| Formula | Space group | System | Method | Electron affinity [eV] |
|---|---|---|---|---|
| (0 1 0)-oriented Fe11O12 surface | P-1 | Fe3.5O3 (out of Fe4O3) termination above O, from the bulk band edges | r2SCAN+U | 2.59 |